First-principles data

## BiS2 in C2/m, As on S's site, site 4i at 0.42 0 0.47
r2SCAN+rVV10 with HSE06 band edges results
emission width at 300 K (electron capture at charge 0): 0.35 eV